We ran r2SCAN+rVV10 on the reaction SiCl4 → SiCl3* + Cl* (dissociative adsorption) on uncovered Rh(111) surface (0.99 nm² supercell) (remark: r2SCAN+rVV10's magnetism here may be an artefact) and found that its qB(reacting Rh, TS) is -0.06 e, its qB(reacting Si, TS) is 2.85 e and its qB(reacting Cl, TS) is -0.72 e.